D03 triiron aluminide, Au atom occupying a Fe lattice site (next to 8 Fe), 1 of 24 replaced by DFT (r2SCAN) (remark: doubtful) → net μ_spin per cell 57.39 μB
B₆C (R3̄m, no. 166), Ga atom occupying a C lattice site, 25% Ga-doped by DFT (PBEsol) (remark: doubtful: the average over energy may be far from the value at the Fermi level itself, and can even change the other way) → density of states within about 0.4 eV of the Fermi energy 0.146 states/eV per atom
MgPtPdAl(110) surface (F4̄3m, no. 216), d_slab = 8.7 Å by DFT (r2SCAN) → ⟨d_NN⟩ 2.602 Å, extent of the slab's atomic coordinates along the surface normal 7.037 Å, closest atom–atom distance 2.550 Å
YNi₄Sn₆ (I4̄2m, no. 121) by DFT (LDA) → density of states within about 0.4 eV of the Fermi energy 0.544 states/eV per atom
SrRhGa6 (P4/mmm), neutral Ga vacancy (9-fold site), 32-atom cell by DFT (PBEsol) → density of states within about 0.4 eV of the Fermi energy 0.381 states/eV per atom
Rb₈K₄As₃P (Imm2, no. 44) by DFT (r2SCAN) → ΔH_mix relative to Rb₂KAs (P63/mmc) and Rb₂KP (P63/mmc) 0.626 meV atom⁻¹
La13Zn2 (P-1) by r2SCAN+SOC → density of states within about 0.4 eV of the Fermi energy 1.325 states/eV per atom
RbPdF₆, (112̄0) surface slab, thickness ≈ 8 Å, indices referred to the ordered cell, Cl substituted for the outermost F by hybrid DFT (HSE06) → calculated energy band gap 0.0 eV
LaSc₂Rh₉ (C2/m, no. 12), Co atom occupying a Rh lattice site (12-fold site), 1 of 27 replaced by WC (remark: doubtful: it includes the strain energy of another functional's geometry) → energy of substitution 0.4 eV
SrRh2B2 (Fddd), C substituting for B, 1 in 12 by r2SCAN+D3(BJ)-ATM → energy of substitution 1.4 eV
H₂FePO₅ (C2/c, no. 15), Mn atom occupying a Fe lattice site, 1 of 4 replaced by PBEsol+U (remark: not the ground state) → net μ_spin per cell 19 μB, largest local magnetic moment (spin contribution) 4.351 μB
La₈GeSe₄S₃ (R3̄m, no. 166) by DFT (r2SCAN) → E_form -2.2 eV per atom
VWRh₄ (P2/m, no. 10) by PET-MAD-S 1.6 (machine-learned potential) → average volume per atom 14 Å³ per atom
In₂Al₃P₄Sb(112̄0) surface (R3m, no. 160), d_slab = 6.1 Å by DFT (PBEsol) → CBM depth below vacuum 4.9 eV
BaMg2Au (R3m) by HISS → calculated energy band gap 0.0 eV
Al₄AsSb₃(112̄0) surface (P3m1, no. 156), d_slab = 6.4 Å by hybrid DFT (HSE06) → calculated energy band gap 1.2 eV
Y2Pt6Al (C2/m) by PET-MAD-S 1.6 (machine-learned potential) → bulk elastic modulus 152 GPa
Ni₇GaAs₂ (I4/mmm, no. 139), P atom occupying an As lattice site, 1 of 10 replaced by DFT (r2SCAN) → energy of substitution -1.0 eV
Y₂CN₂O₂(112̄0) surface (P3̄m1, no. 164), d_slab = 3.7 Å by HSE12 → ionization energy 6.2 eV
Na₂ScO₆I(112̄0) surface (R3̄, no. 148), d_slab = 5.5 Å by hybrid DFT (HSE06) → calculated direct gap E_g,dir 3.240 eV
PuPd₂Si₂(100) surface (I4/mmm, no. 139), d_slab = 6.1 Å by PBEsol+SOC (remark: not the ground state) → calculated energy band gap 0.0 eV
VRu3 (P63/mmc), (0001) surface, 8.4 Å film by hybrid DFT (HSE06) → work function Φ 4.5 eV
Mn₂AsSb (P6̄m2, no. 187) by DFT (LDA) → net magnetic moment μ 1.6 μB per atom
MgAu₂O₄ (C2/c, no. 15), neutral vacant Au site, 28-atom supercell by PBEsol+SOC (remark: doubtful: the moment doesn't fit the electron count, so bands are partly filled on this k-mesh) → net μ_spin per cell 2.809 μB, largest local magnetic moment (spin contribution) 0.521 μB, maximum absolute local orbital moment 0.079 μB
Ag₄GeSb₃Te₈ (R3̄m, no. 166), neutral vacant Ag site (site 1 of 2), 32-atom cell, μ_i = μ_i(pure element) by DFT (r2SCAN) → E_f 0.1 eV
BaTeI (C2/m), neutral Ba vacancy, 30-atom cell by DFT (r2SCAN) → average displacement of first-nearest-neighbor atoms away from the defect site -0.341 Å, maximum host-atom displacement 2.398 Å
Ta₂W₂Mo(0001) surface (R3̄m, no. 166), d_slab = 13.7 Å by r2SCAN+SOC → density of states within about 0.2 eV of the Fermi energy 0.783 states/eV per atom
Mg₂Cd₂ZnS₅ (Imm2, no. 44), Te atom occupying a S lattice site (site 5 of 5), 1 of 15 replaced by DFT (r2SCAN) → energy of substitution 1.2 eV
Cs₃KIn₆ (I4̄m2, no. 119) by DFT (r2SCAN) (remark: doubtful: it includes the strain energy of another functional's geometry) → E_form -0.3 eV per atom
gersdorffite-P213 (nickel sulfarsenide), neutral vacant Ni site, 24-atom supercell by hybrid DFT (HSE06) → density of states within about 0.4 eV of the Fermi energy 0.304 states/eV per atom
K2MgCoH6 (P-3m1), (11-20) surface, 5.7 Å film by DFT (r2SCAN) → surface energy 0.3 J/m²
MgAlGaHfO₆ (R3, no. 146) by DFT (r2SCAN) → E_form -3.1 eV per atom